r2SCAN predicts that Ca3MoN3 in Cmcm, no. 63 has an avg. Bader charge (Ca) of 1.43 e, an avg. Bader charge (Mo) of 0.91 e and an avg. Bader charge (N) of -1.73 e.